First-principles data

r2SCAN-D4//ωB97X-D3(BJ) gives gas-phase CFClI2 fragmenting into CClI2 and atomic fluorine (remark: not checked against measurements) a ΔE_diss(0 K) of 4.20 eV. HSE06 ΔSCF on r2SCAN+rVV10 geometries gives a Cl atom (bonded to Al of the surface; one of 3 alike) of reacted PCl3 (split into P (on O) and 3 × Cl (on Al)) on clean α-Al2O3(0001) slab (adsorption density 0.73 nm⁻²) (remark: not checked against measurements; other products may be lower) a Cl 2p3/2 XPS chemical shift referenced to the Cl atom bonded to P in the free PCl3 molecule of -3.03 eV. r2SCAN+rVV10 gives SiH4 on non-crystalline Si3N4 with surface densities of 4.3 NH2 and 4.3 NH per nm² (molecular adsorbate, areal density 0.86 nm⁻²) (remark: one small patch, and a learned potential made the glass; the surface is metastable, as it has a lower form) a shortest non-bonded adsorbate Si to surface N distance of 2.93 angstrom and a largest change in Si-H bond length on adsorption of 0.018 angstrom. PBEsol gives substitutional Ga (Cu site) at the 1/2⟨110⟩ dislocation of edge character in cubic Cu (Fm-3m, No. 225) (b = 1/2⟨110⟩, line direction ⟨112⟩, slip plane (111), defect spacing of 8.7 Å along the line) a shortest interatomic distance to Ga at the core of 2.46 angstrom, a Löwdin atomic charge of Ga at the dislocation core of -1.46 e, a distance from the dislocation core center to the most stable site of 3.0 angstrom and a percentage excess in Voronoi volume at its preferred site in the pristine core of 5.2 %. r2SCAN-D4//ωB97X-D3(BJ) predicts that the reactant complex of the gas-phase ligand exchange WCl6 + AlI3 → WCl5I + AlClI2 (singlet) (remark: not checked against measurements) has a H − H(separated reactants) at 298 K of -49.8 kJ/mol. r2SCAN gives a Si dangling bond (backed by three N) near the interface of Si3N4 on the polar faces of GaN (1.0 Å into the amorphous Si3N4 from interface 2, the N face, (000-1), of GaN against Si3N4, total charge 0, reaction: Si• + H2O → Si-OH + H) (remark: one path at one site in one model; the released atom ends up bonded, not free; not checked against measurements) an initial-state energy relative to the isolated neutral dangling bond and gas-phase H2O of 0.51 eV and a ΔETS vs. DB⁰ + H2O(g) of 0.68 eV. ωB97M(2)//PBE0-D3(BJ) predicts that the gas-phase reaction SbH2F → SbH + HF (remark: not checked against measurements; the products need a change of spin) has a HTS − H_reactants at 298 K, single step of 225.8 kJ/mol. ωB97X-D3(BJ) predicts that the gas-phase silylation MoOF4 + SiH4 → MoO(SiH3)F3 + HF has a Mo–F bond distance (reacting bond, first reactant) of 1.84 angstrom, a Mayer bond index for the Mo-F bond that reacts in the first reactant of 0.90, a Hirshfeld atomic charge on molybdenum in reactant 1 of 1.13 e, a second reactant's reacting H–Si bond length of 1.48 angstrom and a second-reactant Mayer bond order for the H–Si bond that undergoes reaction of 0.96. r2SCAN+rVV10 gives an adsorbed Mo monomer on compressively strained Ir(111) (3%, biaxial) a nearest-neighbour distance to Ir at the saddle point for the most facile hop of 2.29 angstrom, a vertical distance above the clean surface's outermost atom at the saddle of the minimum-barrier hop of 1.88 angstrom, a q_Bader at the saddle point of the easiest hop of 0.81 e and an adatom spin moment magnitude (Hirshfeld) at the lowest-barrier hopping saddle point of 0.00 μ_B. r2SCAN on HSE06 geometries predicts that Au on Si's site next to B on Si's site in diamond cubic Si (Fd-3m) (charge +1, spin 1/2, about C3v symmetry, nucleus: Si with 3 Si at 2.35 to 2.37 Å and 1 Au at 2.51 Å, 4.09 Å from the atom with the most spin, mean of 3 alike) (remark: sensitive to the k-mesh; rough, as it's sensitive to the k-mesh; the isotropic part lacks core polarization) has an isotropic hyperfine interaction with the ²⁹Si nucleus of -18.4 MHz and an anisotropic HF interaction constant b for ²⁹Si (defined by A∥ = a + 2b) of -4.56 MHz. r2SCAN-D4//PBE0-D3(BJ) predicts that the gas-phase reaction CF3I → CF3 + I has a bond dissociation energy at 298 K (as an enthalpy) of 209.2 kJ/mol. LAK on r2SCAN geometries gives a Zn atom (bonded to 4 O at 1.85 to 2.06 Å) in low-density amorphous InGaZnO4 (5.53 g/cm³) (quenched, defect-free, sample ID 7) (remark: such values missed their lab check; a learned potential made the glass) a QCC C_Q for Zn-67 of -26.1 MHz.